Simulation summary

When an adatom of Ni on free-standing monolayer 1T-HfS2 is calculated with r2SCAN+rVV10 (remark: not checked against measurements), the binding energy of the free neutral atom to the sheet (positive if bound) is 4.22 eV.
We ran rev-vdW-DF2 on interstitial Co inside the layer in free-standing monolayer 2H-MoTe2 (remark: not checked against measurements) and found that its binding energy of the free neutral atom to the sheet (positive if bound) is 3.89 eV.
We ran rev-vdW-DF2 on intralayer interstitial N in free-standing monolayer MoS2 (2H phase) (remark: the same atoms are lower as another defect; not checked against measurements) and found that its binding energy of the free neutral atom to the sheet (positive if bound) is 1.46 eV.
When interstitial Mo inside the layer in free-standing monolayer 2H-WSe2 is calculated with HSE (remark: the same atoms are lower as another defect; not checked against measurements), the binding energy of the free neutral atom to the sheet (positive if bound) is 0.13 eV.
When H adatom on a freestanding 2H-WS2 monolayer is calculated with HSE (remark: not checked against measurements), the binding energy of the free neutral atom to the sheet (positive if bound) is 0.33 eV.
We ran rev-vdW-DF2 on an adatom of Mo on free-standing monolayer phosphorene (remark: the same atoms are lower as another defect; not checked against measurements) and found that its binding energy of the free neutral atom to the sheet (positive if bound) is 3.90 eV.